First-principles data

According to HSE12s, hexagonal C1 S1 V2 (#194) has a bulk elastic modulus of 220 GPa. At the DFT (r2SCAN) level, trigonal Nb-Co-Pt compound Nb3Co8Pt (#156) (at 3 GPa) shows a mean atomic volume of 13 Å³ per atom. At the hybrid DFT (HSE06) level, orthorhombic cobalt magnesium aluminum silicide (Co6Mg3Al2Si) (#71) (at 3 GPa) shows a computed bandgap of 0.0 eV. At the MS-PBEl level, tetragonal Hf-Ta-Mn compound HfTa2Mn3 (#139) (I4/mmm order with 67% unlike pairs) shows a computed bandgap of 0.0 eV. According to HSE06+D3, trigonal Ga7 In1 Se5 Te3 (#156) (-3% biaxial strain in the (0001) plane) has a lattice strain perpendicular to the (0001) planes of 1.439 %. At the r2SCAN+D3(BJ) level, triclinic C10H4Cl5NO2S (#2) (-1% uniaxial strain along [001]) (remark: doubtful) shows a reciprocal of the direction-averaged inverse hole effective mass of 3.482 m₀. At the PBEsol+DMFT level, tetragonal Co-Pt-Au-Pd compound Co2Pt4AuPd (#99) shows a max. long-lived d moment (PM state) of 1.454 μ_B, a largest unscreened (instantaneous) d-shell local moment of 1.869 μ_B and a quasiparticle mass enhancement factor m*/mb of 2.606. At the DFT (r2SCAN) level, monoclinic Cs2 Pt4 S5 Se1 (#8) shows an electron effective mass m* of 0.50 m₀. At the DFT (r2SCAN) level, monoclinic potassium cerium silver sulfide (K2CeAg2S4) (#12) (-4.5% uniaxial strain along [001], other dimensions held) shows a reciprocal of the direction-averaged inverse hole effective mass of 1.073 m₀, a total energy per atom referenced to zero strain of 10.63 meV atom⁻¹ and a σ_uniaxial (tensile > 0) of -3.028 GPa. According to DFT (r2SCAN), tetragonal Bi2 Se2 Te1 (#139) has a formation energy of -0.1 eV atom⁻¹. Measurements on Bi2 Se2 Te1 (R-3m) find a formation enthalpy of -128 kJ/mol. At the DFT (r2SCAN) level, rhombohedral lanthanum lead titanium oxide (La2PbTiO6) (#146) shows a median of the optical transition energies of 6.723 eV. At the DFT-PBEsol level, tetragonal copper vanadium oxide (Cu3VO4) (#121) shows a formation energy of -1.2 eV atom⁻¹. According to DFT (r2SCAN), trigonal cadmium mercury zinc telluride (CdHg3Zn4Te8) (#156) has a C13 of 28.01 GPa, a C33 of 82.27 GPa, a C44 of 15.42 GPa, a Poisson's ratio from the Hill-averaged bulk and shear moduli of 0.321, a polycrystalline longitudinal sound velocity of 3.232 km s⁻¹ and an isotropic aggregate VS of 1.658 km s⁻¹. According to DFT-PBEsol, rhombohedral Al3 As6 Ga4 P1 (#160) has a mean atomic volume of 22 Å³ per atom. At the MACE-MPA-0 (machine-learned potential) level, cubic palladium copper boride (Pd6Cu2B) (#225) shows a mean atomic volume of 14 Å³ per atom. According to GAM, tetragonal Ba1 H1 O2 V1 (#123) (on the lattice of SrVO2H) has a magnetic moment per atom of 0.0 μ_B/atom. At the DFT (r2SCAN) level, Sr5N2Se2 (C2/m) (at 6 GPa) shows a computed Eg^dir of 1.552 eV. At the DFT-PBEsol level, monoclinic zirconium hafnium aluminum nitride (Zr4HfAlN6) (#12) (-0.5% biaxial strain in the (001) plane) shows a mean atomic volume of 12 Å³ per atom. At the DFT-PBEsol level, trigonal As5 B2 In4 Sb1 (#156) shows a lowest zone-center optical phonon frequency (negative if imaginary) of 19.42 cm⁻¹. According to SevenNet-l3i5 (machine-learned potential), tetragonal B5 C1 Sm1 (#99) has a mean atomic volume of 10 Å³ per atom. At the DFT-PBEsol level, orthorhombic strontium gold germanide (SrAuGe2) (#63) (+1% biaxial strain in the (001) plane) shows a DOS within ~0.2 eV of EF of 0.378 states/eV per atom, a total energy per atom referenced to zero strain of 0.705 meV atom⁻¹ and a half-trace of the in-plane stress tensor (compression negative) of 0.551 GPa. According to Stillinger-Weber (force field), rhombohedral ordered Hg0.6Zn0.4S (#160) has a C44 of 23.14 GPa, a Poisson's ratio from the Hill-averaged bulk and shear moduli of 0.350, a polycrystalline longitudinal sound velocity of 4.298 km s⁻¹, an isotropic aggregate VS of 2.063 km s⁻¹ and a Debye characteristic temperature from elastic data of 243.3 K. At the r2SCAN+rVV10 level, trigonal vanadium molybdenum tantalum selenide (VMo2TaSe8) (#156) shows a mean atomic volume of 21 Å³ per atom. At the DFT-PBEsol level, monoclinic Fe-Co-Pt-Ni compound FeCoPtNi (#10) (-1% biaxial strain in the (100) plane) shows a DOS within ~0.2 eV of EF of 0.891 states/eV per atom, an average band velocity magnitude at EF of 3.284 10⁵ m/s, a spin polarisation in the vicinity of the Fermi level of -54.48 %, a largest atomic spin magnetic moment of 2.841 μ_B, a total energy per atom referenced to zero strain of 3.778 meV atom⁻¹ and a half-trace of the in-plane stress tensor (compression negative) of -4.911 GPa.